Calculated properties

## diamond cubic silicon [No. 227], substitutional silver, charge 0, spin 1/2, about Cs symmetry, nucleus: Si with 3 Si at 2.33 to 2.35 Å and 1 Ag at 2.47 Å, with the most spin, mean of 2 alike
DD-PBE0 on HSE06 geometries results
remark: not the lowest state that a search found; not HSE06's ground state; may be spin-contaminated; sensitive to the k-mesh
net spin within the atom's Voronoi cell: 0.223 electrons

## 4H-SiC [P63mc], O on C's site next to a vacancy of C, 4H polytype, charge -1, spin 1/2, on the hexagonal site of C and the quasi-cubic site of C, about Cs symmetry, nucleus: C with 4 Si at 1.86 to 1.93 Å, 3.91 Å from the atom with the most spin
r²SCAN on HSE06 geometries results
net spin within the atom's Voronoi cell: 0.003 electrons